Crystal, Space group, System, Functional, Result
In4Ga4Se7Te, P3m1, -, rev-vdW-DF2, lattice parameter a 3.962 Å; c 33.03 Å; mass per unit volume 5.245 g/cc; mean NN distance 2.605 Å
W4Ge3Si5, Cm, +3.6% biaxial strain in the (010) plane, DFT (r2SCAN), lattice parameter a 8.223 Å; b lattice parameter 4.550 Å; c 9.549 Å; mass per unit volume 10.17 g/cc; mean NN distance 2.635 Å; minimum first-shell distance around Si 2.617 Å
Al₄Pd₅Y, "P4/mmm, tetragonal", -, DFT (r2SCAN), lattice parameter a 3.109 Å; c 15.99 Å; mass per unit volume 7.831 g/cc; mean NN distance 2.667 Å; minimum first-shell distance around Pd 2.602 Å; maximum first-shell Pd–neighbour separation r_max 3.109 Å
Ni₇Ge, "P6̄m2, hexagonal", -, DFT (PBEsol), lattice parameter a 4.939 Å; c 4.044 Å; mass per unit volume 9.399 g/cc; mean NN distance 2.449 Å
InGaTe2, I222, -, DFT (r2SCAN), lattice parameter a 6.990 Å; b lattice parameter 8.372 Å; c 8.483 Å; mass per unit volume 5.884 g/cc; mean NN distance 2.885 Å; minimum first-shell distance around Ga 2.659 Å
In₂PtCe, "Cmcm, orthorhombic", -, DFT (PBEsol), lattice parameter a 4.567 Å; b lattice parameter 10.48 Å; c 7.360 Å; mass per unit volume 10.65 g/cc; mean NN distance 2.832 Å
Sc3SbIn2F14, Imm2, at 20 GPa, DFT (r2SCAN), lattice parameter a 6.342 Å; b lattice parameter 7.875 Å; c 10.17 Å; mass per unit volume 4.919 g/cc; mean NN distance 2.064 Å; minimum first-shell distance around F 1.931 Å
ordered TiSe₁.₅Te₀.₅, "P6̄m2, hexagonal", -2.4% axial strain in the [0001] direction, r2SCAN+D3(BJ), lattice parameter a 3.552 Å; c 25.15 Å; mass per unit volume 5.563 g/cc; mean NN distance 2.620 Å; minimum first-shell distance around Te 2.737 Å; maximum first-shell Te–neighbour separation r_max 2.737 Å